DFT results

Within PBEsol, magnesium metasilicate (MgSiO3) (C2/m) is found to have a theoretical direct gap Eg,dir of 4.603 eV. Experiment gives MgSiO3 (enstatite, Pbca) a band gap of 8.8 eV (300 K, normal-incidence specular reflectance).